[r²SCAN] monoclinic HfO2, C-Li pair (C_O–Li_i), net charge +1, at the O lattice position having 4 Hf atoms 2.14 to 2.25 Å away (remark: such values missed their lab check, which had only other elements; the frozen core may make Hf's shifts 10 to 20% too large): Hf 4f binding energy shift relative to defect-free bulk in the initial-state approximation (single atom 2.1 Å from the defect centre) = -0.30 eV, Hf 4f binding energy shift relative to defect-free bulk in the initial-state approximation (single atom 2.2 Å from the defect centre) = -0.37 eV, Hf 4f binding energy shift relative to defect-free bulk in the initial-state approximation (single atom 2.3 Å from the defect centre) = 0.20 eV, Hf 4f binding energy shift relative to defect-free bulk in the initial-state approximation (single atom 3.4 Å from the defect centre) = 0.02 eV, Hf 4f binding energy shift relative to defect-free bulk in the initial-state approximation (single atom 3.5 Å from the defect centre) = 0.14 eV, Hf 4f binding energy shift relative to defect-free bulk in the initial-state approximation (single atom 3.7 Å from the defect centre) = 0.23 eV
[r²SCAN] zircon-type HfSiO4, N-Ti pair (N_O–Ti_Hf), net charge -1 e (remark: such values missed their lab check, which had only other elements; the frozen core may make Hf's shifts 10 to 20% too large): Hf 4f binding energy shift relative to defect-free bulk in the initial-state approximation (single atom 2.7 Å from the defect centre) = -0.50 eV, Hf 4f binding energy shift relative to defect-free bulk in the initial-state approximation (single atom 4.6 Å from the defect centre) = -0.46 eV